Simulation summary

- Al3 Ru2 (I4/mmm), (110) biaxial strain, ε = -4.5%: PBEsol volume per atom 12.6 Å3/atom
- Hf2 Ni1 Ru3 (R-3m): HSE06 electronic density of states near the Fermi level (within about 0.2 eV) 0.690 states/eV per atom
- TaTi3Si4 (Pmm2): HSE06 electronic density of states near the Fermi level (within about 0.2 eV) 0.348 states/eV per atom
- Ag1 Co4 Nb1 (F-43m): HSE06 (remark: doubtful) volume per atom 13.8 Å3/atom